Calculations on the gas-phase reaction Cd(OEt)2 → Cd(OEt) + OEt with PBE0-D3(BJ) (remark: not checked against measurements) yield a ΔH$_{diss}$(298 K) of the bond of 258.0 kJ/mol and an entropy change of the reaction at 298 K and 1 bar of 190 J/(mol K).

With HSE06 on r2SCAN geometries, we obtain for a Ga atom (bonded to 6 O at 1.92 to 2.27 Å) in a-InGaZnO (In:Ga:Zn = 10:1:1) (sample 3, generated by quenching, no defect introduced) (remark: such values missed their lab check; a learned potential made the glass) a C_Q(⁷¹Ga) of 19.2 MHz.

With ωB97X-D3(BJ), we obtain for gaseous PHBr⁻ (singlet, anion of: bromohydridophosphorus) an internuclear separation R(P–H) of 1.425 Å, an internuclear separation R(P–Br) of 2.333 Å and a θ(Br–P–H) of 92 degrees.

Calculations on a Ga atom (bonded to 4 O at 1.83 to 1.86 Å) in low-density a-InGaZnO$_{4}$ model with ρ = 4.75 g·cm⁻³ (sample 7, generated by quenching, no defect introduced) with LAK on r2SCAN geometries (remark: such values missed their lab check; a learned potential made the glass) yield a C_Q(⁷¹Ga) of 9.4 MHz.

Calculations on SiI3 adsorbed on Si/Ti-terminated Ti5Si3(0001) with rev-vdW-DF2 (remark: this method missed its lab check; the program warned about an electronic state; some starts fell apart, so it may be short-lived) yield a formation energy taking HI(g), SiH$_{4}$(g) and H$_{2}$(g) as reference states of -5.54 eV.

With r2SCAN+rVV10, we obtain for the band of the Ru-B stretch of B bonded to two Cl and three Ru (mixed with the skeletal bend at B bonded to two Cl and three Ru; one mode per cell) at the reacting site after the step BCl3 → BCl2* + Cl* on adsorbate-free Ru(0001) (cell area 1.0 nm²) (remark: not checked against measurements; the product may have lower forms) an IR intensity per cell with the field normal to the surface of 2.1 km/mol.

Calculations on a Cl atom (in Cl3Hf; bonded to Hf; one of 3 alike) of the adsorbed product of the step Si-H* + HfCl4 → Si-HfCl3* + HCl on Si(111) surface with each outermost Si atom capped by one H atom (surface coverage 0.87 nm⁻²) with PBEsol ΔSCF on r2SCAN+rVV10 geometries (remark: not checked against measurements; the product may have lower forms) yield a ΔE$_{B}$(Cl 2p3/2) relative to Hf-bonded Cl in HfCl$_{4}$ gas of -1.62 eV.

With PW6B95-D3(BJ)//ωB97X-D3(BJ), we obtain for the gas-phase reaction HfCp2Cl2 + cyclo[NHSiH2NHSiH2] → Hf(cyclo[NSiH2NHSiH2])Cp2Cl + HCl (second reactant: a molecular model of a silazane ring of two Si; surface modeled: silicon nitride) (remark: not checked against measurements; a structure keeps a stray imaginary mode) an enthalpy of reaction at 298 K of 63.9 kJ/mol.